Relaxed structures from a DFT study of interstitial H near the interface of Si3N4 on GaN(1-100)

They can include metastable forms and reference structures, such as a clean host or a free molecule. Learned potentials proposed many of the starting structures, and made any amorphous part.

A periodic cell (Ga80H19N150Si50, charge +1), relaxed in r2SCAN:
299
Lattice="12.7344 0 0 0 10.3688 0 -0.7444 -0.0573 24.4299" pbc="T T T"
H 7.731 9.915 0.003
Ga 4.696 2.428 0.475
Ga 10.948 2.445 0.539
Ga 7.8 2.598 0.481
N 4.564 4.471 0.548
N 1.43 9.605 0.609
Ga 1.468 2.526 0.669
N 1.302 4.571 0.695
N 7.705 4.61 0.719
N 10.848 9.693 0.695
N 10.837 4.462 0.758
N 4.743 9.704 0.841
Ga 1.281 7.687 0.918
Ga 10.843 7.731 0.945
Ga 4.564 7.757 0.929
Ga 7.724 7.721 0.979
N 7.779 9.657 0.987
Ga 12.546 10.335 1.527
N 3.101 1.93 1.596
N 12.549 1.92 1.559
N 6.262 1.991 1.585
N 9.349 1.953 1.552
Ga 2.954 5.137 1.592
Ga 3.036 10.339 1.642
Ga 6.114 5.134 1.707
Ga 12.454 5.143 1.705
N 2.923 7.09 1.748
Ga 9.365 0.015 1.75
Ga 6.227 0.054 1.802
Ga 9.292 5.141 1.761
N 6.109 7.07 1.84
N 9.291 7.078 1.887
N 12.423 7.101 1.854
Ga 12.527 2.541 3.445
N 2.975 4.514 3.446
N 12.533 9.718 3.422
Ga 3.028 2.561 3.452
Ga 6.188 2.573 3.468
Ga 9.347 2.558 3.46
N 6.134 4.511 3.521
N 12.498 4.492 3.519
N 2.983 9.699 3.47
N 9.313 4.496 3.561
Ga 2.944 7.736 3.572
Ga 6.134 7.753 3.629
Ga 12.485 7.761 3.629
N 6.171 9.714 3.589
N 9.362 9.715 3.56
Ga 9.318 7.754 3.66
N 1.407 1.931 4.369
N 4.596 1.931 4.411
N 7.767 1.933 4.416
N 10.944 1.926 4.397
Ga 1.377 5.141 4.414
Ga 4.539 5.156 4.44
Ga 1.383 10.348 4.385
Ga 10.97 10.347 4.431
Ga 4.557 10.35 4.446
Ga 10.919 5.144 4.473
Ga 7.723 5.156 4.474
N 1.361 7.098 4.483
N 4.528 7.108 4.496
N 7.717 7.105 4.532
N 10.91 7.098 4.538
Ga 7.768 10.354 4.478
Ga 1.392 2.559 6.239
N 1.381 9.701 6.228
Ga 4.577 2.571 6.266
Ga 7.755 2.567 6.276
Ga 10.941 2.554 6.265
N 1.386 4.511 6.258
N 4.556 4.521 6.275
N 7.727 4.513 6.298
N 10.918 4.503 6.302
Ga 1.369 7.742 6.307
Ga 7.725 7.75 6.348
Ga 4.544 7.753 6.323
N 4.548 9.708 6.27
N 7.756 9.703 6.288
N 10.958 9.697 6.267
Ga 10.912 7.74 6.351
Ga 6.152 -0.014 7.168
N -0.191 1.917 7.188
N 2.979 1.933 7.186
N 6.161 1.94 7.211
N 9.351 1.922 7.196
Ga -0.209 5.135 7.2
Ga 9.318 5.141 7.23
Ga 2.969 5.155 7.209
Ga 6.141 5.16 7.227
N -0.218 7.09 7.221
N 2.955 7.107 7.224
N 6.129 7.113 7.246
N 9.311 7.094 7.248
Ga -0.188 10.332 7.191
Ga 2.954 10.347 7.179
Ga 9.359 10.337 7.176
Ga -0.187 2.535 9.049
Ga 2.986 2.583 9.034
N -0.205 4.485 9.035
Ga -0.238 7.725 9.045
Ga 2.955 7.756 9.047
N -0.177 9.68 9.026
N 2.963 9.711 9.011
N 6.154 9.724 8.978
N 9.348 9.679 8.986
Ga 6.166 2.592 9.067
Ga 9.349 2.552 9.05
N 2.988 4.53 9.054
N 6.147 4.534 9.063
N 9.296 4.499 9.067
Ga 9.289 7.726 9.079
Ga 6.135 7.77 9.076
Ga 4.569 0.032 9.871
Ga 7.759 -0.018 9.873
Ga 10.915 5.095 9.947
N 10.895 7.046 9.939
N 1.356 7.091 9.947
Ga 10.939 10.289 9.908
N 1.423 1.907 9.992
N 7.764 1.944 9.998
N 10.952 1.874 9.967
N 4.558 1.991 10.009
Ga 1.382 5.132 9.962
Ga 4.579 5.175 10.015
Ga 7.712 5.156 10.041
N 4.536 7.126 9.983
N 7.696 7.106 10.039
Ga 1.401 10.322 9.993
N 7.759 9.685 11.641
N 4.616 9.778 11.645
Ga 1.299 7.736 11.748
N 10.95 9.587 11.69
Ga 1.461 2.525 11.831
Ga 10.977 2.459 11.819
N 10.903 4.401 11.753
N 1.409 4.469 11.787
Ga 10.834 7.646 11.758
Ga 4.489 7.821 11.78
Ga 7.801 2.599 11.856
Ga 4.57 2.673 11.868
N 4.61 4.62 11.886
N 7.661 4.551 11.905
Ga 7.651 7.763 11.892
N 1.434 9.692 11.857
Ga 6.227 0.052 12.542
N 6.177 1.973 12.649
N -0.3 6.965 12.635
Ga 9.361 10.149 12.616
N -0.094 1.852 12.748
Ga -0.234 4.966 12.702
N 2.855 7.104 12.71
Ga -0.228 10.247 12.747
N 9.385 1.738 12.788
Ga 9.335 4.964 12.782
Ga 2.945 5.17 12.763
N 9.271 6.947 12.769
Ga 3.139 10.334 12.764
N 6.002 7.373 12.94
N 3.038 1.928 12.98
Ga 6.126 5.303 13.035
H 6.17 2.151 13.656
H 11.969 9.895 14.138
Si 2.67 7.989 14.23
N 3.841 9.175 14.155
N 8.969 9.213 14.212
N -0.312 4.047 14.346
Si -0.299 7.43 14.298
Si -0.109 2.386 14.449
N 9.293 3.889 14.37
N 3.169 4.347 14.419
Si 9.28 7.555 14.441
Si 5.455 8.562 14.356
N 6.369 9.98 14.375
Si 9.582 2.199 14.503
Si 2.918 2.66 14.641
N 1.057 8.459 14.621
N 6.025 5.002 14.994
N 10.881 7.522 14.966
N 11.167 1.785 15.129
Si 7.875 10.052 15.183
N 1.402 2.146 15.39
N 0.282 6.295 15.425
H 11.17 0.854 15.531
Si 4.481 4.425 15.518
N 8.424 6.335 15.501
N 8.577 1.243 15.627
N 2.874 7.151 15.695
N 4.284 2.651 15.811
Si 9.171 4.694 15.849
Si -0.369 4.831 15.839
N 5.577 7.583 15.76
Si 6.764 6.315 16.029
H 10.936 7.297 15.952
Si 1.271 7.45 16.093
H 7.33 3.505 16.387
N 10.769 4.853 16.512
N 7.691 9.059 16.551
Si 4.195 7.119 16.686
H 6.716 8.804 16.687
N 2.228 0.116 16.915
N 8.224 3.574 16.878
N 4.27 5.372 16.983
Si 1.597 1.761 17.119
H 1.578 4.881 17.103
N 0.64 4.511 17.224
Si 8.643 1.9 17.286
Si 4.418 2.228 17.467
N 0.794 8.027 17.576
H 9.909 9.79 17.576
N 6.605 6.27 17.922
Si 8.537 9.481 17.945
Si 1.034 9.725 17.86
N 12.043 9.96 17.946
N 4.777 0.6 18.052
N 2.841 2.525 18.122
Si 10.845 5.353 18.114
N 3.847 8.093 18.088
Si 3.429 9.832 18.11
Si 5.369 5.1 18.247
N 7.734 0.68 18.309
N 0.23 2.02 18.272
N 10.091 2.133 18.274
N 5.566 3.297 18.297
N 10.894 7.046 18.294
Si 12.072 8.218 18.461
Si 11.489 1.062 18.703
Si 0.349 3.731 18.712
H 2.298 6.213 18.811
Si 6.216 0.268 19.032
N 9.316 5.145 18.973
N 8.469 8.1 18.974
N 11.563 4.242 19.245
Si 6.878 7.523 19.28
N 2.086 9.838 19.26
Si 9.949 3.533 19.408
Si 9.54 6.854 19.391
Si 3.389 6.981 19.395
N 6.039 9.005 19.426
N 4.694 5.78 19.699
Si 2.676 2.893 19.796
Si 5.851 2.751 19.907
N 1.58 4.223 19.893
H 7.485 4.397 19.917
N -0.17 8.354 20.079
H 5.312 8.925 20.133
N 11.033 0.463 20.356
N 6.048 1.177 20.525
Si 1.461 8.88 20.514
N 4.306 3.189 20.598
N 6.929 3.883 20.61
N 2.81 7.796 20.81
H 2.273 0.863 20.895
N 9.423 2.836 20.922
N 2.065 1.844 20.964
H 12.047 3.354 20.951
N 9.963 6.885 21.015
N 6.859 7.198 21.004
Si 4.844 4.859 21.15
H 10.662 6.166 21.224
Si 11.863 9.514 21.163
H 7.225 6.295 21.279
H 4.13 2.679 21.477
Si 1.764 4.995 21.469
Si 10.592 1.709 21.555
N 12.062 2.544 21.561
N 0.698 9.787 21.789
Si 8.031 3.25 21.9
N 3.374 5.137 21.901
Si 0.921 2.325 22.153
Si 5.936 0.988 22.324
N 1.184 6.394 22.37
Si 9.791 7.831 22.395
Si 6.939 8.26 22.448
H 11.556 3.911 22.474
Si 2.621 7.475 22.52
N 10.983 9.066 22.535
N 1.204 3.919 22.638
N 8.514 9.032 22.637
N 5.593 4.838 22.724
N 5.745 9.584 22.67
N 7.136 2.111 22.919
N 8.453 4.622 22.861
N 11.453 4.861 22.858
N 2.689 9.197 23.092
N 10.123 1.325 23.194
N 4.447 1.284 23.277
Si 0.331 5.2 23.433
Si 9.832 10.024 23.394
Si 1.206 10.082 23.379
Si 4.072 5.285 23.459
Si 4.181 9.944 23.521
N 0.998 1.389 23.555
Si 9.962 5.168 23.594
Si 7.007 5.342 23.554
N 9.897 6.83 23.743
N 3.755 6.926 23.671
N 6.899 7.035 23.659
H 0.013 6.793 24.1

A periodic cell (Ga80H19N150Si50, net moment 1 μB), relaxed in r2SCAN:
299
Lattice="12.7344 0 0 0 10.3688 0 -0.7444 -0.0573 24.4299" pbc="T T T"
H 7.729 9.918 -0.001
Ga 4.692 2.428 0.472
Ga 10.945 2.445 0.541
Ga 7.796 2.596 0.482
N 4.56 4.472 0.541
N 1.425 9.6 0.598
Ga 1.464 2.526 0.673
N 1.294 4.571 0.692
N 7.7 4.611 0.714
N 10.842 9.691 0.688
N 10.831 4.463 0.755
N 4.742 9.702 0.833
Ga 1.274 7.686 0.921
Ga 10.837 7.73 0.947
Ga 4.56 7.755 0.929
Ga 7.719 7.72 0.98
N 7.776 9.656 0.983
N 9.345 1.951 1.547
Ga 12.542 10.333 1.529
N 3.098 1.928 1.591
N 12.545 1.917 1.556
N 6.257 1.989 1.578
Ga 2.949 5.133 1.593
Ga 3.032 10.338 1.643
Ga 6.108 5.132 1.708
Ga 12.448 5.141 1.709
N 2.918 7.088 1.742
Ga 9.361 0.015 1.751
Ga 6.224 0.052 1.803
Ga 9.287 5.139 1.764
N 6.105 7.069 1.836
N 9.285 7.077 1.885
N 12.418 7.101 1.853
Ga 12.525 2.537 3.446
N 2.971 4.509 3.444
N 12.529 9.714 3.42
Ga 3.023 2.556 3.452
Ga 6.183 2.568 3.468
Ga 9.343 2.554 3.461
N 6.131 4.506 3.519
N 12.494 4.488 3.519
N 2.981 9.694 3.468
N 9.309 4.492 3.56
Ga 2.94 7.732 3.572
Ga 6.129 7.749 3.629
Ga 12.481 7.758 3.631
N 6.168 9.71 3.587
N 9.359 9.711 3.558
Ga 9.314 7.751 3.662
N 1.403 1.926 4.369
N 4.593 1.927 4.41
N 7.763 1.929 4.415
N 10.94 1.922 4.397
Ga 1.373 5.135 4.416
Ga 4.535 5.151 4.44
Ga 1.379 10.344 4.384
Ga 4.553 10.346 4.447
Ga 10.967 10.344 4.432
Ga 10.914 5.138 4.474
Ga 7.718 5.151 4.476
N 1.357 7.093 4.481
N 4.524 7.103 4.494
N 7.712 7.1 4.531
N 10.905 7.093 4.537
Ga 7.765 10.351 4.479
Ga 1.389 2.554 6.24
N 1.378 9.695 6.229
Ga 10.938 2.549 6.266
Ga 4.573 2.566 6.266
Ga 7.751 2.562 6.277
N 1.383 4.506 6.261
N 4.553 4.516 6.277
N 7.724 4.508 6.301
N 10.914 4.498 6.304
Ga 1.366 7.737 6.306
Ga 4.541 7.748 6.322
Ga 7.721 7.745 6.349
N 4.546 9.703 6.272
N 7.753 9.698 6.289
N 10.954 9.692 6.268
Ga 10.909 7.735 6.351
Ga 6.149 -0.018 7.169
N -0.194 1.912 7.192
N 2.976 1.928 7.189
N 6.157 1.935 7.213
N 9.347 1.917 7.199
Ga -0.212 5.13 7.201
Ga 2.966 5.15 7.209
Ga 9.314 5.137 7.231
Ga 6.137 5.155 7.227
N 2.952 7.103 7.226
N 6.126 7.108 7.248
N 12.513 7.085 7.223
Ga -0.191 10.328 7.191
Ga 2.951 10.343 7.18
Ga 9.356 10.333 7.177
N 9.308 7.089 7.25
Ga -0.189 2.53 9.049
Ga 2.984 2.578 9.035
N -0.209 4.481 9.04
Ga -0.241 7.721 9.044
Ga 2.952 7.752 9.046
N -0.18 9.675 9.03
N 2.96 9.706 9.015
N 6.151 9.719 8.981
N 9.345 9.675 8.99
Ga 9.346 2.548 9.051
Ga 6.163 2.587 9.067
N 2.985 4.527 9.059
N 6.144 4.53 9.068
N 9.293 4.495 9.071
Ga 9.285 7.722 9.079
Ga 6.132 7.765 9.075
Ga 4.566 0.029 9.871
Ga 7.756 -0.021 9.872
Ga 10.911 5.091 9.947
N 10.891 7.043 9.943
Ga 10.937 10.286 9.907
N 1.421 1.904 9.997
N 7.761 1.941 10.002
N 10.949 1.871 9.972
N 4.555 1.987 10.014
Ga 1.379 5.128 9.962
Ga 4.575 5.172 10.015
Ga 7.709 5.152 10.041
N 1.353 7.087 9.95
N 4.534 7.123 9.987
N 7.693 7.103 10.043
Ga 1.398 10.32 9.993
N 7.756 9.683 11.645
N 4.613 9.777 11.649
Ga 1.296 7.734 11.746
N 10.947 9.585 11.694
Ga 1.461 2.523 11.832
Ga 10.974 2.457 11.819
N 10.9 4.399 11.758
N 1.406 4.468 11.792
Ga 10.832 7.644 11.758
Ga 4.487 7.819 11.779
Ga 7.798 2.597 11.855
Ga 4.566 2.672 11.868
N 7.657 4.55 11.91
N 4.608 4.62 11.891
Ga 7.647 7.76 11.891
N 1.432 9.69 11.862
Ga 6.224 0.053 12.543
N -0.303 6.965 12.64
Ga 9.358 10.147 12.616
N 6.174 1.973 12.654
Ga -0.237 4.965 12.702
N 2.852 7.104 12.714
Ga -0.231 10.246 12.747
N 9.383 1.735 12.794
N -0.095 1.851 12.753
Ga 9.332 4.962 12.781
Ga 2.942 5.168 12.763
N 9.268 6.945 12.775
Ga 3.136 10.333 12.766
N 5.997 7.375 12.947
N 3.037 1.926 12.989
Ga 6.123 5.302 13.034
H 6.167 2.152 13.66
H 11.972 9.896 14.141
Si 2.668 7.989 14.23
N 3.838 9.176 14.162
N 8.969 9.213 14.217
N -0.314 4.046 14.349
Si -0.302 7.43 14.301
N 9.291 3.887 14.374
N 3.165 4.348 14.424
Si 9.279 7.554 14.442
Si 5.452 8.561 14.355
N 6.366 9.98 14.378
Si 9.581 2.198 14.504
Si -0.112 2.385 14.45
Si 2.916 2.659 14.642
N 1.055 8.458 14.627
N 6.024 5 15.001
N 10.879 7.523 14.972
N 11.165 1.786 15.135
Si 7.873 10.051 15.183
N 1.399 2.148 15.394
N 0.278 6.295 15.429
H 11.169 0.851 15.528
Si 4.478 4.425 15.52
N 8.423 6.335 15.508
N 8.576 1.242 15.63
N 2.872 7.148 15.696
N 4.282 2.652 15.813
Si -0.37 4.829 15.84
N 5.577 7.583 15.764
Si 9.169 4.693 15.851
Si 6.761 6.312 16.031
H 10.934 7.296 15.958
Si 1.27 7.449 16.094
H 7.328 3.506 16.393
N 10.768 4.852 16.513
N 7.689 9.059 16.553
Si 4.193 7.119 16.686
H 6.716 8.798 16.686
N 2.228 0.116 16.912
N 8.223 3.573 16.882
N 4.266 5.372 16.986
Si 1.596 1.76 17.12
H 1.577 4.879 17.104
N 0.639 4.511 17.226
Si 8.644 1.899 17.286
Si 4.416 2.228 17.467
N 0.795 8.026 17.576
H 9.908 9.789 17.577
N 6.603 6.268 17.925
Si 8.536 9.481 17.945
Si 1.035 9.725 17.858
N 12.044 9.959 17.942
N 4.777 0.598 18.047
N 2.84 2.522 18.125
Si 10.846 5.353 18.113
N 3.845 8.092 18.088
Si 3.428 9.832 18.108
Si 5.365 5.1 18.248
N 7.736 0.68 18.309
N 0.229 2.019 18.272
N 10.092 2.133 18.272
N 5.564 3.297 18.296
N 10.894 7.046 18.293
Si 12.073 8.218 18.46
Si 11.489 1.06 18.702
Si 0.348 3.728 18.714
H 2.293 6.213 18.812
Si 6.215 0.267 19.028
N 9.317 5.145 18.97
N 8.47 8.098 18.973
N 11.563 4.243 19.244
Si 6.878 7.522 19.279
N 2.087 9.841 19.256
Si 9.949 3.533 19.406
Si 9.54 6.853 19.391
Si 3.384 6.981 19.395
N 6.039 9.003 19.42
N 4.686 5.778 19.698
Si 2.676 2.888 19.8
Si 5.853 2.75 19.905
N 1.576 4.214 19.895
H 7.488 4.394 19.91
N -0.168 8.355 20.076
H 5.319 8.925 20.133
N 11.03 0.458 20.35
N 6.046 1.174 20.517
Si 1.461 8.89 20.514
N 4.308 3.185 20.596
N 6.933 3.88 20.603
N 2.808 7.799 20.807
N 9.423 2.836 20.917
H 2.377 0.891 21.006
N 2.067 1.846 20.974
H 12.039 3.368 20.961
N 9.961 6.881 21.014
N 6.855 7.196 21
Si 4.835 4.858 21.15
H 10.651 6.154 21.228
Si 11.86 9.512 21.161
H 7.209 6.289 21.277
Si 10.589 1.706 21.549
N 12.061 2.54 21.545
H 4.135 2.68 21.479
Si 1.756 4.995 21.473
N 0.693 9.79 21.787
Si 8.03 3.249 21.897
N 3.366 5.127 21.902
Si 0.913 2.329 22.155
Si 5.935 0.986 22.319
N 1.181 6.398 22.366
Si 9.787 7.828 22.393
Si 6.938 8.258 22.446
H 11.547 3.913 22.479
Si 2.615 7.481 22.519
N 10.98 9.061 22.53
N 1.186 3.925 22.637
N 8.511 9.029 22.627
N 5.589 4.842 22.717
N 5.745 9.582 22.661
N 7.134 2.11 22.908
N 8.449 4.624 22.856
N 11.444 4.865 22.851
N 2.687 9.203 23.081
N 10.119 1.32 23.181
N 4.444 1.282 23.261
Si 0.32 5.209 23.437
Si 9.829 10.022 23.39
Si 1.2 10.084 23.379
Si 4.067 5.287 23.458
Si 4.181 9.943 23.517
N 0.994 1.39 23.553
Si 9.955 5.168 23.596
Si 7.003 5.341 23.553
N 9.892 6.83 23.741
N 3.752 6.93 23.663
N 6.896 7.035 23.656
H -0.002 6.779 24.104

A periodic cell (Ga80H19N150Si50, net moment 1 μB), relaxed in r2SCAN:
299
Lattice="12.7344 0 0 0 10.3688 0 -0.7444 -0.0573 24.4299" pbc="T T T"
Ga 4.694 2.416 0.487
Ga 10.938 2.448 0.529
Ga 7.791 2.6 0.471
N 4.577 4.477 0.577
N 1.418 9.605 0.597
Ga 1.455 2.53 0.668
N 10.828 4.468 0.746
N 1.294 4.579 0.69
N 7.705 4.62 0.713
N 10.839 9.7 0.686
N 4.747 9.685 0.834
Ga 1.271 7.692 0.912
Ga 4.566 7.738 0.889
Ga 10.832 7.739 0.942
Ga 7.724 7.73 0.978
N 7.776 9.664 0.98
N 9.341 1.958 1.542
Ga 12.535 10.34 1.529
N 3.092 1.926 1.586
N 12.538 1.924 1.552
N 6.259 1.987 1.584
Ga 2.945 5.135 1.6
Ga 3.033 10.333 1.64
Ga 9.36 0.023 1.749
Ga 6.127 5.133 1.729
Ga 12.442 5.141 1.707
N 2.924 7.09 1.715
Ga 6.226 0.05 1.805
Ga 9.29 5.143 1.764
N 6.101 7.07 1.823
N 12.42 7.104 1.838
N 9.286 7.082 1.886
Ga 12.521 2.539 3.444
N 2.97 4.51 3.445
N 12.526 9.716 3.417
Ga 3.019 2.555 3.45
Ga 6.184 2.567 3.472
Ga 9.341 2.556 3.458
N 6.135 4.506 3.53
N 12.492 4.491 3.515
N 2.98 9.693 3.464
N 9.309 4.495 3.559
Ga 2.943 7.732 3.558
Ga 6.126 7.752 3.622
Ga 12.481 7.76 3.622
N 6.168 9.711 3.587
N 9.357 9.715 3.556
Ga 9.313 7.755 3.661
N 1.4 1.928 4.366
N 4.59 1.928 4.409
N 7.763 1.93 4.416
N 10.938 1.924 4.395
Ga 1.371 5.137 4.415
Ga 4.534 5.151 4.443
Ga 1.377 10.344 4.381
Ga 4.552 10.347 4.446
Ga 10.965 10.346 4.431
Ga 10.914 5.141 4.475
Ga 7.722 5.153 4.483
N 1.359 7.095 4.469
N 4.522 7.103 4.487
N 7.709 7.103 4.527
N 10.907 7.095 4.532
Ga 7.765 10.353 4.479
Ga 1.387 2.555 6.239
N 1.376 9.696 6.225
Ga 4.571 2.567 6.267
Ga 7.75 2.563 6.279
Ga 10.936 2.55 6.266
N 1.381 4.507 6.258
N 4.552 4.517 6.277
N 7.724 4.51 6.304
N 10.913 4.5 6.303
Ga 1.366 7.738 6.299
Ga 4.539 7.749 6.318
Ga 7.719 7.747 6.347
Ga 10.909 7.737 6.348
N 4.544 9.704 6.269
N 7.752 9.699 6.288
N 10.953 9.694 6.266
Ga 6.147 -0.017 7.168
N -0.196 1.913 7.189
N 2.974 1.929 7.187
N 6.156 1.936 7.212
N 9.346 1.918 7.199
Ga -0.213 5.131 7.201
Ga 9.314 5.138 7.234
Ga 2.964 5.151 7.209
Ga 6.136 5.156 7.229
N -0.221 7.086 7.218
N 2.95 7.104 7.221
N 6.124 7.109 7.245
N 9.307 7.091 7.247
Ga -0.192 10.329 7.189
Ga 2.949 10.344 7.178
Ga 9.355 10.334 7.177
Ga -0.191 2.53 9.048
Ga 2.982 2.579 9.034
N -0.21 4.481 9.037
Ga -0.242 7.721 9.042
Ga 2.951 7.752 9.044
N -0.181 9.676 9.027
N 2.959 9.707 9.012
N 6.149 9.72 8.979
N 9.343 9.675 8.988
Ga 9.344 2.548 9.052
Ga 6.161 2.588 9.068
N 2.984 4.528 9.057
N 6.143 4.531 9.068
N 9.292 4.496 9.072
Ga 9.284 7.723 9.078
Ga 6.13 7.766 9.075
Ga 4.564 0.03 9.87
Ga 7.754 -0.021 9.872
Ga 10.911 5.091 9.948
N 10.89 7.043 9.94
N 1.351 7.088 9.947
Ga 10.936 10.285 9.906
N 1.418 1.904 9.993
N 7.76 1.941 10.001
N 10.948 1.87 9.97
N 4.553 1.988 10.013
Ga 1.377 5.129 9.962
Ga 4.574 5.172 10.017
Ga 7.707 5.152 10.044
N 4.532 7.123 9.985
N 7.691 7.103 10.042
Ga 1.396 10.32 9.992
N 7.754 9.682 11.643
N 4.612 9.777 11.646
Ga 1.293 7.734 11.746
N 10.946 9.583 11.691
Ga 1.458 2.523 11.83
Ga 10.973 2.455 11.819
N 10.899 4.398 11.756
N 1.404 4.468 11.789
Ga 10.83 7.642 11.758
Ga 4.486 7.819 11.779
Ga 7.796 2.596 11.856
Ga 4.564 2.672 11.868
N 7.655 4.548 11.911
N 4.606 4.62 11.891
Ga 7.646 7.759 11.893
N 1.431 9.69 11.859
Ga 6.222 0.051 12.543
N -0.305 6.963 12.638
Ga 9.357 10.145 12.614
N 6.171 1.971 12.653
Ga -0.238 4.963 12.703
N 2.851 7.105 12.71
Ga -0.232 10.245 12.745
N 9.382 1.734 12.79
N -0.097 1.849 12.75
Ga 9.331 4.96 12.782
Ga 2.939 5.17 12.764
N 9.266 6.941 12.775
Ga 3.135 10.334 12.765
N 5.996 7.372 12.946
N 3.032 1.928 12.982
Ga 6.119 5.301 13.041
H 6.163 2.15 13.66
H 11.97 9.892 14.138
Si 2.668 7.99 14.228
N 3.839 9.175 14.157
N 8.969 9.208 14.211
N -0.311 4.042 14.348
Si -0.302 7.425 14.301
N 9.296 3.886 14.372
N 3.156 4.353 14.425
Si 9.277 7.55 14.445
Si 5.452 8.558 14.358
N 6.367 9.976 14.375
Si 9.581 2.195 14.501
Si -0.11 2.38 14.451
Si 2.909 2.662 14.637
N 1.054 8.454 14.623
N 6.014 5.001 15.006
N 10.878 7.516 14.972
N 11.164 1.782 15.13
Si 7.874 10.047 15.179
N 1.399 2.142 15.392
N 0.282 6.289 15.424
H 11.168 0.85 15.53
Si 4.469 4.424 15.525
N 8.42 6.328 15.512
N 8.578 1.237 15.623
N 2.876 7.149 15.691
N 4.275 2.648 15.793
Si -0.362 4.823 15.842
N 5.576 7.58 15.767
Si 9.177 4.688 15.852
Si 6.756 6.307 16.039
H 10.934 7.286 15.957
Si 1.273 7.443 16.09
H 7.322 3.53 16.476
N 10.776 4.852 16.512
N 7.692 9.049 16.542
Si 4.191 7.117 16.691
H 6.718 8.799 16.684
N 2.239 0.108 16.898
N 8.254 3.568 16.892
N 4.25 5.373 16.998
Si 1.615 1.755 17.123
H 1.588 4.864 17.102
N 0.646 4.504 17.227
Si 8.655 1.889 17.282
Si 4.432 2.231 17.447
N 0.803 8.019 17.573
H 9.92 9.766 17.558
Si 1.046 9.719 17.846
N 6.585 6.261 17.938
Si 8.546 9.468 17.932
N 12.054 9.952 17.937
N 4.794 0.597 18.031
N 2.855 2.513 18.121
Si 10.859 5.353 18.114
N 3.849 8.095 18.088
Si 3.439 9.84 18.101
N 5.638 3.288 18.203
N 7.754 0.667 18.296
N 0.241 2.005 18.274
N 10.106 2.123 18.267
Si 5.345 5.091 18.267
N 10.903 7.046 18.294
Si 12.084 8.216 18.458
Si 11.5 1.051 18.698
Si 0.363 3.709 18.713
H 2.299 6.224 18.832
Si 6.232 0.263 19.015
N 9.327 5.147 18.97
N 8.468 8.087 18.959
N 11.572 4.235 19.238
N 2.095 9.848 19.243
Si 6.873 7.518 19.279
Si 9.947 3.53 19.39
Si 9.543 6.851 19.385
Si 3.4 6.992 19.402
N 6.044 9.003 19.411
Si 5.819 2.739 19.849
Si 2.765 2.876 19.826
N 4.685 5.803 19.758
N 1.591 4.186 19.893
H 7.429 4.437 19.929
N -0.156 8.355 20.075
H 5.327 8.933 20.129
N 11.015 0.434 20.343
N 6.081 1.175 20.495
N 4.342 3.213 20.452
Si 1.469 8.92 20.504
N 6.869 3.909 20.608
N 2.818 7.81 20.813
N 9.388 2.832 20.896
N 2.103 1.866 21.024
H 12.001 3.386 20.951
N 9.962 6.893 21.009
N 6.869 7.218 21.003
Si 4.91 4.715 21.118
H 10.654 6.168 21.228
Si 11.855 9.5 21.16
H 7.162 6.295 21.294
H 2.715 1.143 21.377
Si 10.558 1.696 21.523
N 12.033 2.526 21.485
Si 1.698 4.957 21.453
N 0.687 9.779 21.795
Si 8 3.257 21.884
N 3.342 4.73 22.027
Si 0.869 2.319 22.13
H 3.31 3.712 22.163
Si 5.895 1.025 22.286
N 1.247 6.377 22.354
Si 9.773 7.835 22.388
Si 6.93 8.279 22.439
H 11.526 3.95 22.454
Si 2.596 7.543 22.514
N 10.977 9.057 22.537
N 1.085 3.922 22.622
N 8.506 9.043 22.626
N 5.593 4.871 22.72
N 5.733 9.602 22.652
N 8.439 4.631 22.843
N 11.425 4.894 22.835
N 7.105 2.13 22.902
N 2.681 9.22 23.1
N 10.107 1.325 23.168
N 4.423 1.285 23.279
Si 0.301 5.22 23.442
Si 9.825 10.027 23.385
Si 1.182 10.096 23.381
N 0.962 1.4 23.544
Si 4.11 5.273 23.51
Si 4.19 9.954 23.526
Si 9.938 5.178 23.59
Si 7.011 5.361 23.554
N 3.744 6.902 23.589
N 9.868 6.838 23.74
N 6.886 7.054 23.655
H -0.002 6.781 24.073
H 6.982 9.872 24.427
